DFT results

ωB97M-V/SMD//B3LYP-D4 with no outer waters run on aqueous [Ce(C2H3O2)3(H2O)4], distorted tricapped trigonal prismatic, doublet, ligand bound by 5 carboxyl O; ligand, in any protonation state: acetate finished: HOMO energy = -8.500 eV, E(LUMO) (may correspond to a diffuse state) = 0.438 eV, Gibbs energy of solvation in a continuum solvent = -185.1 kJ/mol, electric dipole moment = 7.92 D
ωB97M-V/SMD//B3LYP-D4 with no outer waters run on aqueous [TiCl₄(H₂O)₂]⁻ ion, octahedral, S = 1/2 finished: HOMO energy = -8.133 eV, E(LUMO) (may correspond to a diffuse state) = 0.386 eV, Gibbs energy of solvation in a continuum solvent = -269.1 kJ/mol, μ (center-of-mass origin) = 11.62 D
ωB97M-V/SMD//B3LYP-D4 with no outer waters run on aqueous [WO2(C6H5O)(OH)2]⁻, trigonal bipyramidal, singlet, ligand bound by 1 phenolic O; ligand, in any protonation state: phenolate finished: HOMO energy = -8.458 eV, E(LUMO) (may correspond to a diffuse state) = 0.635 eV, Gibbs energy of solvation in a continuum solvent = -262.4 kJ/mol, μ (center-of-mass origin) = 8.78 D
ωB97M-V/SMD//B3LYP-D4 with no outer waters run on aqueous [Cd(HSO4)(H2O)5]⁺, octahedral, singlet, ligand bound by 1 sulfuryl O, protonated at sulfuryl O; ligand, in any protonation state: sulfate finished: HOMO energy = -10.701 eV, E(LUMO) (may correspond to a diffuse state) = 0.212 eV, Gibbs energy of solvation in a continuum solvent = -523.0 kJ/mol, μ (center-of-mass origin) = 26.51 D